DFT results

When VMg3O4 in Pm-3m (temperature: 300) is calculated with r2SCAN+U (remark: without scattering by spins), the lattice thermal conductivity along the most conductive direction at 300 K (BTE, r2SCAN+U) is 44.57 W m-1 K-1, the average lattice thermal conductivity of the isotopically pure crystal at 300 K (BTE, r2SCAN+U) is 46.84 W m-1 K-1, the κL along a at 300 K (BTE, r2SCAN+U) is 44.57 W m-1 K-1, the r2SCAN+U phonon thermal conductivity in the b direction at 300 K from the Boltzmann transport equation is 44.57 W m-1 K-1 and the c-axis lattice thermal conductivity at 300 K from the Boltzmann transport equation with r2SCAN+U is 44.57 W m-1 K-1.
We ran r²SCAN on Sc6Fe16Ga7Ge in Fm-3m and found that its enthalpy of formation is -0.2 eV/atom.
When AlBe2CuO4 in P-3m1 (temperature: 300) is calculated with HSE06, the HSE06 κph(300 K) along the crystallographic c axis from the Peierls–Boltzmann equation is 55.56 W m-1 K-1.
When brannerite-type ZnV2O6 in C2/m is calculated with r2SCAN+U, the volumetric mass density is 4.37 g/cm^3 and the decomposition energy ΔEd (compound minus competing phases) is 5 meV per atom. Experiment gives ZnV2O6 (C2) a density of 4.38 g/cm³ (single crystal, X-ray density).